Calculated properties

Q: What does TASK give for Br substituting for I (2-fold site) in a sheet of ScOI (12.5% Br) (remark: doubtful)?
A: The ionization potential (IP) is 6.2 eV.

Task: estimate the GGA-PBEsol result for a neutral Sr vacancy (4-fold site) in Sr5BiAs2 in I4/mcm (32-atom cell).
Answer: electronic DOS in a window of about ±0.4 eV centered on the Fermi energy 0.274 states/eV per atom

Task: estimate the r2SCAN+D3(BJ) result for a neutral O vacancy (V_O) (site 1 of 4) in HfSn3O8 in P2 (24-atom supercell, referenced to the pure elements).
Answer: energy of formation 4.7 eV

Task: estimate the AM05 result for Rb3KIn4Sb4H4 in R3m (remark: doubtful: it includes the strain energy of another functional's geometry).
Answer: E_mix (ref. KInSbH and RbInSbH, both R3m) 0.254 meV per atom

Task: estimate the r²SCAN result for a W-on-Ge substitution (W_Ge) in orthorhombic ZnGeN2 (substituted fraction x = 1/8).
Answer: total spin moment ms of the cell 1.926 μB

Q: What does GGA-PBEsol give for Yb2Ni4SnPb in P4/mmm?
A: The theoretical Eg is 0.0 eV.

Q: What does r²SCAN give for HfRuNiSi2 in I-4m2?
A: The cell length a is 3.801 Å and the c-axis length is 9.869 Å.

Task: estimate the BEEF-vdW result for the (010) surface of Ru2CuAl3 in Cmmm (12.5 Å film).
Answer: surface formation energy 2.1 J/m^2

Q: What does MACE-MPA-0 (machine-learned potential) give for Lu substituting for Y in Y2CuO4 in Cmce (1 in 8)?
A: The ΔE_sub is -0.3 eV.

Task: estimate the r2SCAN+rVV10 result for the Mn2Rh6B(111) surface in Fm-3m (thickness t = 8.9 Å).
Answer: work function φ 4.9 eV

Task: estimate the GGA-PBEsol result for Hf substituting for Zr (site 1 of 2) in Zr3TiN4 in I4/mmm (16.7% Hf).
Answer: electronic DOS in a window of about ±0.4 eV centered on the Fermi energy 0.372 states/eV per atom

Q: What does GGA-PBEsol give for Bi substituting for Te (3-fold site) in BaYAgTe3 in Cmcm (1 in 18) (remark: doubtful)?
A: The ΔE_sub is 1.9 eV.

Q: What does HSE give for the (001) surface of Ba8Ca in I4/mmm (9.4 Å film) (remark: doubtful: it includes the strain energy of another functional's geometry)?
A: The surface formation energy is 0.3 J/m^2.

Q: What does evGW0@PBEsol give for RbMgBi in P4/nmm?
A: The theoretical widest band gap in the vicinity of the Fermi level is 0.715 eV and the theoretical energy separation between the highest filled and lowest empty states is 0.715 eV.

Task: estimate the GGA-PBEsol result for a neutral Si vacancy (next to 1 Ge, 4 Si, 1 Ta and 4 W) in TaWGeSi3 in P4mm (24-atom cell).
Answer: electronic DOS in a window of about ±0.4 eV centered on the Fermi energy 0.359 states/eV per atom

Q: What does r²SCAN give for Pb5SSe2Te2 in C2/m (remark: doubtful)?
A: The me* is 0.19 mₑ.

Q: What does HISS give for the LaPdGeN(100) surface in P4/nmm (thickness t = 5.9 Å)?
A: The work function φ is 3.0 eV.

Q: What does r2SCAN+rVV10 give for Si2C in I-4m2?
A: The electronic DOS in a window of about ±0.4 eV centered on the Fermi energy is 0.123 states/eV per atom.

Task: estimate the GGA-PBEsol result for Ti5Sb in Cmmm.
Answer: elastic-constant Debye temperature TD 385.9 K

Q: What does GAM give for the Fe3B(010) surface in Pnma (thickness t = 16.3 Å)?
A: The magnetization M is 1.8 Bohr magnetons per atom.

Q: What does r²SCAN give for the YAu2Ga2(100) surface in P4/nmm (thickness t = 8.5 Å)?
A: The average nearest-neighbor distance is 2.682 Å, the film thickness (nucleus to nucleus) is 8.089 Å and the minimum nearest-neighbour distance is 2.566 Å.

Task: estimate the GGA-PBEsol result for Rb2TeBr2Cl2I2 in C2/m.
Answer: incompressibility 10 GPa

Task: estimate the r²SCAN result for a neutral Ga vacancy (V_Ga) (4-fold site) in Ca2Ir4Ga3Al in P-4m2 (30-atom host supercell).
Answer: electronic DOS in a window of about ±0.4 eV centered on the Fermi energy 0.451 states/eV per atom

Task: estimate the r²SCAN result for the Sc8Te(10-10) surface in P-62m (thickness t = 21.7 Å).
Answer: electronic DOS in a window of about ±0.2 eV centered on the Fermi energy 1.144 states/eV per atom

Task: estimate the vdW-DF3-opt1 result for neutral H in an interstitial position (H_i) in ZnSn2 in Fm-3m (Sn-rich case, periodic cell with 24 atoms) (remark: doubtful: it includes the strain energy of another functional's geometry).
Answer: energy of formation 1.0 eV

Q: What does GGA-PBEsol give for a (001) surface slab of CaMgF4 (film thickness ~8 Å, plane indexed on the ordered lattice, Br replacing the outermost F atoms)?
A: The ionization potential (IP) is 7.1 eV.

Q: What does rMS-RPBEl give for a neutral Ga vacancy (V_Ga) (site 3 of 3) in Ga5AlN5As in P3 (36-atom host supercell) (remark: doubtful: the cell isn't fully relaxed)?
A: The total spin moment ms of the cell is 3.001 μB and the maximum spin magnetic moment on a single atom is 0.440 μB.

Task: estimate the HSE result for the (100) surface of PdZn3 in I4/mmm (7.4 Å film).
Answer: theoretical Eg 0.0 eV

Task: estimate the GGA-PBEsol result for a (001) surface slab of CsHg2GaSe4 (film thickness ~9 Å, plane indexed on the ordered lattice, Cu replacing the outermost Hg atoms).
Answer: maximum spin magnetic moment on a single atom 0.208 μB

Q: What does DFT-LDA give for Co2Te2ClBr in Pmm2?
A: The maximum spin magnetic moment on a single atom is 0.000 μB.

Task: estimate the DFT-LDA result for a neutral native O interstitial (O_i) in NaBaNb2O6 in Cmmm (30-atom host supercell).
Answer: electronic DOS in a window of about ±0.4 eV centered on the Fermi energy 0.110 states/eV per atom

Q: What does HSE give for a neutral Ca vacancy (V_Ca) in Ca2Zn2In in P4/mbm (30-atom host supercell)?
A: The electronic DOS in a window of about ±0.4 eV centered on the Fermi energy is 0.449 states/eV per atom.